Computed values

MoPd$_{3}$ (P6$_{3}$/mmc, #194) by PBEsol -> wavenumber of the lowest-lying optical phonon at the Brillouin zone centre (negative if imaginary) 98.95 cm⁻¹, basal-plane ρ$_{e}$-ph at 300 K 13.28 μΩ-cm, phonon-limited resistivity along the c axis at 300 K 81.64 μΩ-cm, λ$_{ep}$ 0.320, mean free path l$_{e}$ of conduction electrons at 300 K 6.067 nm
indium oxide (Pbcn, #60), (001) in-plane biaxial strain of +4.5%, no out-of-plane cell relaxation by r2SCAN -> wavenumber of the lowest-lying optical phonon at the Brillouin zone centre (negative if imaginary) 90.08 cm⁻¹
Ga$_{5}$AlN$_{6}$ (C222, #21) by HSE06 -> CBM effective mass 0.22 m_0
orthorhombic NbVPt8 (Cmmm, No. 65) by PBEsol -> enthalpy of formation -0.34 eV atom⁻¹
ordered Ga$_{0.75}$Al$_{0.25}$P$_{0.25}$As$_{0.75}$ (Pmm2, #25) by PBEsol -> volume 22.1 A^3/atom
C$_{3}$BrN (P2$_{1}$/m, #11) by LDA (remark: doubtful: it relaxed to a cell whose proportions differ from the given one's by over 8%) -> hole conductivity effective mass (directional harmonic mean) 1.143 m_0
ordered AlP$_{0.5}$As$_{0.5}$ (Pmc2$_{1}$, #26), uniaxially strained by +1% along [100] by r2SCAN -> calculated bandgap energy 2.04 eV
AsTe$_{2}$ (C2/m, #12) by HSE06+D3(BJ) -> calculated bandgap energy 0.39 eV